| crystal | case | theory | phenolic O–La bond distance [Å] | minimum La–O(H2O) bond distance [Å] | length of the longest lanthanum–water bond [Å] |
|---|---|---|---|---|---|
| [La(C6H5O2)(H2O)8]²⁺(aq) | tricapped trigonal prismatic, singlet, ligand bound by 1 phenolic O, protonated at phenolic O; ligand, in any protonation state: catecholate | B3LYP-D4/C-PCM with no outer waters | 2.422 | 2.649 | 2.879 |